- H-covered Si(110), reaction SiCl2(g) + H* → SiHCl2* (insertion in a surface bond) at a surface Si atom, 1.25 nm² cell: transition-state theory on RPBE//r2SCAN+rVV10 (remark: not checked against measurements) log rate (base 10, s⁻¹ per free site) with the gas at 1 Torr as the initial state, at 400 °C -5.2, log rate (base 10, s⁻¹ per free site) with the gas at 1 Torr as the initial state, at 600 °C -3.7, log rate (base 10, s⁻¹ per free site) with the gas at 1 Torr as the initial state, at 800 °C -2.6, log rate (base 10, s⁻¹ per free site) with the gas at 1 Torr as the initial state, at 1000 °C -1.9
- amorphous SiO<sub>2</sub> surface with an OH density of 4.1 nm⁻², reaction O-SiH2I* + H2O → O-SiH2(OH)* + HI (co-reactant's ligand exchange; following O-H* + SiH2I2 → O-SiH2I* + HI; the grafted Si is bonded to one O of the surface), periodic surface cell, 1.45 nm²: transition-state theory on ωB97M-V//r2SCAN+rVV10 with a CCSD(T) cluster correction (remark: r2SCAN+rVV10 missed its lab check on barriers; one patch of a glass that a learned potential made) log rate (base 10, s⁻¹ per free site) with the gas at 1 Torr as the initial state, at 100 °C -4.1, log rate (base 10, s⁻¹ per free site) with the gas at 1 Torr as the initial state, at 200 °C -3.1, log rate (base 10, s⁻¹ per free site) with the gas at 1 Torr as the initial state, at 300 °C -2.4, log rate (base 10, s⁻¹ per free site) with the gas at 1 Torr as the initial state, at 400 °C -1.9, log10 k<sub>ads</sub>→TS (k in s⁻¹) at 100 °C 0.6, log10 k<sub>ads</sub>→TS (k in s⁻¹) at 200 °C 2.8